First-principles data

When monoclinic Al4 Cu1 Pd3 Zr4 in #10 is calculated with EAM (force field), the Voigt–Reuss–Hill shear modulus is 36.18 GPa, the VRH-averaged elastic modulus E is 99.51 GPa, the highest zone-center phonon frequency of the computed cell is 384.5 cm⁻¹, the enthalpy of mixing ΔH_mix from the Imma end members ZrCuAl and ZrPdAl is 0.491 meV per atom, the VRH Poisson's ratio is 0.375 and the polycrystalline longitudinal sound velocity is 5.209 km s⁻¹.
We ran MACE-MPA-0 (machine-learned potential) on rhombohedral C1 Ti3 in #167 (remark: without LO-TO splitting) and found that its highest optical phonon frequency at Γ is 528 cm⁻¹.
We ran PBEsol on Hf4ZnGaO2 in P-6m2 and found that its C33 is 215.9 GPa, its C44 is 75.19 GPa, its VRH Poisson's ratio is 0.329, its polycrystalline longitudinal sound velocity is 4.378 km s⁻¹, its polycrystalline transverse sound velocity is 2.212 km s⁻¹ and its ΘD (elastic) is 298.5 K.
We ran PBEsol on monoclinic La1 Li1 Se4 Sr2 in #10 and found that its theoretical band gap is 1.36 eV.
When Li3MoO3F3 in R3 is calculated with optB88-vdW, the formation energy is -2.81 eV atom⁻¹.
We ran r²SCAN on trigonal Hf2 Nb1 Se8 Sn1 in #156 and found that its theoretical band gap is 0.00 eV.
When trigonal Cs1 F6 Ge1 Li1 in #149 (+3% equibiaxial strain in (0001), other strain components zero) is calculated with SevenNet-l3i5 (machine-learned potential), the E_strained − E_unstrained is 5.638 meV per atom and the ⟨σ∥⟩ (tension positive) is 1.582 GPa.
When tetragonal ordered HgS0.5Se0.5 in #122 is calculated with r²SCAN (remark: doubtful: two programs disagree under PBEsol), the formation energy is -0.22 eV atom⁻¹.
We ran PBEsol on tetragonal As2 Eu1 I1 O4 in #123 and found that its magnetic moment per atom is 0.77 μB per atom.
We ran r²SCAN on MgCdSe2 in I-42d (remark: without LO-TO splitting) and found that its highest optical phonon frequency at Γ is 292 cm⁻¹.
We ran PBEsol on orthorhombic Co1 Mo3 in #65 and found that its ρ(300 K) is 12.8 μΩ·cm.
We ran r2SCAN0 on tetragonal O4 Rb3 Re1 in #121 (lattice fixed to that of Cs3ReO4) and found that its theoretical smallest direct gap is 4.279 eV.
We ran PBEsol on Mg2Cd2ZnSe5 in Imm2 and found that its bulk modulus B is 52 GPa.
We ran MACE-MPA-0 (machine-learned potential) on YPt2Ag3 in Imm2 (remark: without LO-TO splitting) and found that its highest optical phonon frequency at Γ is 253 cm⁻¹.
We ran HSE06 on tetragonal Al1 Mo1 Ni2 in #123 (remark: without LO-TO splitting) and found that its highest optical phonon frequency at Γ is 333 cm⁻¹.
When tetragonal Hg1 Na1 Sb1 in #129 is calculated with PBEsol, the bulk modulus B is 30 GPa.
We ran r2SCAN-L on orthorhombic C1 N3 Ta1 W3 in #25 and found that its density of states within about 0.2 eV of the Fermi energy is 0.395 states/eV per atom.
We ran HSE03 on tetragonal Mn1 Nb5 in #123 and found that its theoretical band gap is 0.00 eV.
When L12 NbRh3 is calculated with MS0, the theoretical band gap is 0.00 eV.
We ran HSE06 on trigonal H6 K1 Na1 Rb1 Rh1 in #156 and found that its formation energy is -0.42 eV atom⁻¹.
We ran SevenNet-l3i5 (machine-learned potential) on Ti6Zn2AlIn3 in I4mm and found that its formation energy is -0.23 eV atom⁻¹.
We ran LDA on cubic ruthenium monosilicide in #216 and found that its V/N is 18.0 Å3/atom.
When orthorhombic K1 Na1 O1 in #64 is calculated with HSE06, the theoretical smallest direct gap is 2.564 eV.
When hexagonal Al1 C1 Ta1 Zr1 in #186 is calculated with r²SCAN, the V/N is 15.6 Å3/atom.